[harmonic transition-state theory on rev-vdW-DF2] reaction Ru(C2H5)Cp(CO)2* + O* → Ru(cyclo[CCHCHCHCH])(C2H5)(CO)2* + OH* on Ru(0001) (remark: this method missed its lab check on barriers; a ligand is bound by another atom than usual): log10(k_rev/s⁻¹) at 300 °C, per site at unit coverages = -5.2
[r2SCAN+rVV10//rev-vdW-DF2] BH2Cl adsorbed on Mo(110) (remark: the same calculation in rev-vdW-DF2 missed its lab check on binding energies): Gibbs free energy change on adsorption (harmonic) at 200 °C and 10 Pa = -1.69 eV, Gibbs free energy change on adsorption (harmonic) at 300 °C and 10 Pa = -1.43 eV, Gibbs free energy change on adsorption (harmonic) at 400 °C and 10 Pa = -1.16 eV
[PBE0-D3(BJ)//ωB97X-D3(BJ)] gas-phase dissociative ionization e⁻ + BMe2(OAc) → BMe2⁺ + OAc + 2 e⁻ (remark: not checked against measurements): reaction threshold energy from thermochemistry at 0 K = 11.55 eV
[r2SCAN on r2SCAN+rVV10 geometries] 4H-SiC(0001), with one H on each top Si atom, surface Si atom (bonded to 3 C, and to F of the adsorbate; 0.1 Å below the adsorbate-free surface's top heavy atom) beside reacted XeF2 (split into Xe (with no bond to the surface), HF (with H from the slab, with no bond to the surface) and F (on Si)), coverage 1.02 per nm² (remark: other products may be lower): ground-state Bader charge of Si = 2.90 e, Bader charge of Si with the core hole (hole charge included) = 2.11 e
[r2SCAN with HSE06 band edges] wurtzite AlN [P63mc], Nb on Al's site: ZPL position for hole capture by a center of charge +1 = 2.91 eV, relaxation energy E_rel (hole capture, initial charge +1) = 0.77 eV, mean phonon energy E_ph for capture of a hole by the +1 charge state = 86 meV, lower-bound estimate of the Huang–Rhys parameter S for hole trapping in charge state +1 = 9.0, classical energy barrier for hole capture by multiphonon emission at charge +1 = 1.47 eV, photoluminescence linewidth at room temperature for recombination of a valence-band hole with the defect in charge state +1 = 0.63 eV
[ωB97X-D3(BJ)] gaseous OsOF2⁻, doublet, anion of: difluorooxoosmium: charge on the Os atom from Hirshfeld population analysis (HPA) = 0.06 e, charge on the O atom from Hirshfeld population analysis (HPA) = -0.37 e, q_Hirshfeld per F atom = -0.35 e, Os Hirshfeld spin population = 0.83, O Hirshfeld spin population = 0.03, Hirshfeld spin on each F = 0.07
[harmonic transition-state theory on RPBE//rev-vdW-DF2] the reaction ring-C6* → chain-C6* on Al-terminated θ-CuAl2(001), chain-C6: a chain of bare carbon atoms, ring-C6: a ring of bare carbon atoms: lg(k_rev/s⁻¹) at 300 °C = -9.0
[HSE06 hybrid DFT] beta-trisilicon tetranitride, interstitial Ti (Tiᵢ), charge state +1, total spin 3/2, approximate point group S₆: integrated spin density summed over all N sites = 0.38 electrons, integrated spin density summed over all Si sites = 0.24 electrons, integrated spin density summed over all Ti sites = 2.38 electrons
[CCSD(T)//ωB97X-D3(BJ)] the gas-phase dissociative electron attachment e⁻ + ZrHF → ZrH⁻ + F (remark: not checked against measurements): reaction threshold energy from thermochemistry at 0 K = 5.93 eV
[LC-ωPBE-D3(BJ)/SMD//B3LYP-D4] aqueous reaction of NH₃ with Si(NH₂)₂F–NHSiH₃ (a molecular model of silicon nitride) to cleave the Si–N linkage, with 3 extra explicit water molecules and 1 M etchant, via an associative route (remark: this method missed its lab check; in ωB97M-V/SMD it lies below a neighboring minimum, so is no barrier from that side): Gibbs free energy of the fourth transition state (H transfer) relative to the separated reactants at 25 °C = 56.9 kJ/mol
[ωB97M(2)//PBE0-D3(BJ)] gas-phase reaction Ti(OiPr)4 → Ti(OH)(OiPr)3 + propene (remark: not checked against measurements): heat of reaction at 298 K (ΔH, negative if exothermic) = 76.2 kJ/mol
[HSE06 on r2SCAN+rVV10 geometries] 180° wall between polar domains on the (112̄0) plane of wurtzite Al₀.₉₁₇Sc₀.₀₈₃N, armchair IDB, one random alloy configuration, 240 sites (remark: not checked against measurements): DW energy = 257 mJ/m², mean ΔE_DW,mig (flat wall, single step) = 277 mJ/m²
[ωB97M-V/SMD//B3LYP-D4 with 12 explicit outer waters] aqueous C2H4O7P2⁴⁻, singlet, protonated at alcohol O; ligand, in any protonation state: 1-hydroxyethane-1,1-diphosphonate: average total IAO charge on the outer-sphere water molecules = -1.19 e
[ωB97X-D3(BJ)] ligand-exchange pathway from Ga(C₂H₅)₃ + SiH₂Cl₂ to Ga(C₂H₅)₂Cl + SiH₂ClCH₂CH₃ in the gas phase: length of the reacting Ga–C bond in the first reactant = 1.98 Å, Mayer bond order (MBO) of the reactive Ga–C bond in the first reactant = 1.01, Hirshfeld charge of Ga in the first reactant = 0.50 e, length of the reacting Si–Cl bond in the second reactant = 2.04 Å, Mayer bond order of the reacting Si-Cl bond in the second reactant = 1.18, Hirshfeld charge on Si in the second reactant = 0.35 e
[RPBE//rev-vdW-DF2] pentamolybdenum trisilicide [I4/mcm, #140], (1 1 0) surface, outer planes as cut: Mo2/Mo2Si2/Mo2/Si at depths of 0.0/1.4/2.7/3.6 Å, axes: 9.7 × 9.7 × 4.9 Å (remark: not checked against measurements): work function φ = 3.6 eV
[PBE0-D3(BJ)] the gas-phase reaction Zr(nPr)(OMe)3 → ZrH(OMe)3 + propene (remark: not checked against measurements): heat of reaction at 298 K (ΔH, negative if exothermic) = 117.3 kJ/mol, ΔS(298 K, 1 bar) for the reaction = 158 J/(mol K)